| compound | symmetry | theory | volume [Å³ per atom] |
|---|---|---|---|
| Cd2NaO6Os | P21/c | DFT-r2SCAN | 12.4 |
| Mg3NbPt4 | P4/mmm | DFT-r2SCAN | 15.7 |
| Bi2DyRb3Te6 | C2/m | r2SCAN+rVV10 | 37.8 |
| lithium yttrium tungstate | P2/c | DFT-r2SCAN | 12.2 |
| Co3Al | Fm-3m | DFT-r2SCAN | 11.3 |
| CrPd6V | P4/mmm | DFT-r2SCAN | 14.7 |
| C28H26N4NiO10 | P-1 | r2SCAN+rVV10 | 9.6 |
| Ni5Pd2Pt5 | C2/m | DFT-r2SCAN | 13.5 |
| Ni2Te3 | R-3m | r2SCAN+rVV10 | 20.9 |
| HgSr4Tl3 | I4/mmm | DFT-r2SCAN | 33.1 |
| NiCu3 | Pm-3m | DFT-r2SCAN | 11.1 |
| Zr2TaGe2 | P4/mbm | DFT-r2SCAN | 18.4 |
| Al3Cu12Ge | P4/mmm | DFT-r2SCAN | 12.1 |
| LaCoPdAs2 | P4/nmm | DFT-r2SCAN | 17.9 |
| ClRhS | P3m1 | r2SCAN+rVV10 | 19.1 |
| ZrNb3O6 | R-3 | DFT-r2SCAN | 14.1 |
| chalcopyrite In0.5Ga0.5Sb | - | r2SCAN+rVV10 | 31.4 |
| LaNiCuAs2 | I-4m2 | DFT-r2SCAN | 18.1 |
| Ca2In2Mg | C2/m | DFT-r2SCAN | 29.1 |
| Ag2LaSn | P63/mmc | DFT-r2SCAN | 24.2 |
| ZrCuSi2 | P4/nmm | DFT-r2SCAN | 15.5 |
| Ce2N2S | P-3m1 | DFT-r2SCAN | 17.8 |
| GaInSe2Te2Zn | P1 | r2SCAN+rVV10 | 28.7 |
| RuTa2O7F | Cmmm | DFT-r2SCAN | 11.7 |